Calculated properties

According to GGA-PBEsol, Mg2ScAl in P4/mmm has an enthalpy of formation of -0.20 eV atom⁻¹.
At the HSEsol level, tetragonal platinum(II) sulfide (at 9 GPa) shows a calculated bandgap of 1.52 eV. Experimentally, PtS (P42/mmc) at ambient pressure has a band gap of 0.64 eV (thermal gap).
At the r2SCAN meta-GGA level, Li₂PbGeS₃Se in Cm, #8 (+2% biaxial strain in the (010) plane) shows a mean atomic volume of 22.4 Å³/atom.
At the r2SCAN meta-GGA level, ordered TaTiGe₀.₅Si₀.₅ in P4mm, #99 shows a lattice parameter a of 3.613 Å, a unit cell dimension c of 7.269 Å, a ρ of 9.770 g/cm3, an average distance from each atom to its closest neighbor of 2.610 Å, a minimum first-shell coordination distance d_min of Si of 2.608 Å and a maximum distance from Si to its first-shell neighbors of 2.659 Å.
According to optB88-vdW, Mg₄IrAgGe₂ in P-6m2, #187 has an enthalpy of formation of -0.27 eV atom⁻¹.
At the r2SCAN meta-GGA level, zirconia in Pca2₁, #29 (+0.5% biaxial strain in the (010) plane) shows a total (electronic + ionic) dielectric constant of 26.4. As measured, unstrained ZrO2 (phase not stated) has a static permittivity of 25 (approximate value).
At the GGA-PBEsol level, cobalt monoboride in Pnma, #62 (+3% biaxial strain in the (010) plane, other dimensions held) shows a calculated bandgap of 0.00 eV. When unstrained CoB (Pnma) is measured, the band gap is 0 eV (a metal, no gap).
At the HSE03 level, Rh₂In₃ in P-3m1, #164 shows a lowest zone-center optical phonon frequency (negative if imaginary) of 105.6 1/cm.